DFT results

compound, space group, system, functional, lowest optical phonon at the zone centre (negative if imaginary) [cm⁻¹]
AcCuSeO6, P312, on the lattice of AcCuTeO6, HSE, 89.56